First-principles data

zinc-blende GaP (F-43m), Si on P's site, charge 0, spin 1/2, about Cs symmetry, nucleus: P with 4 Ga at 2.34 to 2.37 Å, 3.91 Å from the atom with the most spin by DD-PBE0 on HSE06 geometries (remark: probably depends on the cell's size; sensitive to the k-mesh; the isotropic part lacks core polarization) => isotropic ³¹P hyperfine coupling a 4.62 MHz, axial ³¹P hyperfine coupling b (A∥ = a + 2b) 11.0 MHz
zincblende indium phosphide, complex of C incorporated on the P sublattice and a P monovacancy (C_{P}–V_{P}), charge +1, spin 1/2, about Cs symmetry, nucleus: P with 4 In at 2.54 to 2.59 Å, 2.54 Å from the atom with the most spin, mean of 2 alike by DD-PBE0 on HSE06 geometries (remark: this charge is never the stable one; the isotropic part lacks core polarization) => isotropic ³¹P hyperfine coupling a 20.5 MHz, axial ³¹P hyperfine coupling b (A∥ = a + 2b) 8.79 MHz
wurtzite gallium nitride (P63mc), complex of Li incorporated on the Ga sublattice and P incorporated on the N sublattice (Li_{Ga}–P_{N}), charge +1, spin 1/2, about C1 symmetry, nucleus: P with 1 N at 1.75 Å, 1 Li at 2.28 Å and 2 Ga at 2.32 to 2.33 Å, part of the defect and with the most spin by r²SCAN on HSE06 geometries (remark: this charge is never the stable one; the isotropic part lacks core polarization) => isotropic ³¹P hyperfine coupling a 342 MHz, axial ³¹P hyperfine coupling b (A∥ = a + 2b) 175 MHz
HfSiO4 (I41/amd), B on Si's site next to P on Si's site, charge +1, spin 1/2, about Cs symmetry, nucleus: P with 4 O at 1.54 Å, part of the defect, 5.03 Å from the atom with the most spin by PBEsol on HSE06 geometries (remark: the isotropic part lacks core polarization; in a test radical the isotropic part was over 25% off the all-electron value) => isotropic ³¹P hyperfine coupling a -0.42 MHz, axial ³¹P hyperfine coupling b (A∥ = a + 2b) 0.25 MHz